r²SCAN run on Ta3NbVN5 [P3m1, No. 156] finished: length of lattice vector a = 2.910 Å, cell parameter along the c axis = 14.16 Å, ρ = 12.10 g/cc, mean distance to the closest neighbouring atom = 2.187 Å
HSE06 run on Mg2CdZnSeS3 [Pm] finished: ΔHf = -1.15 eV/atom
sX-LDA run on MgZn2N2 [P-3m1, No. 164], (0001) plane strained biaxially by +2%, remaining dimensions unchanged finished: theoretical minimum direct energy gap = 1.075 eV
HSEsol run on InAl4As4Sb [R3m] finished: theoretical minimum direct energy gap = 1.229 eV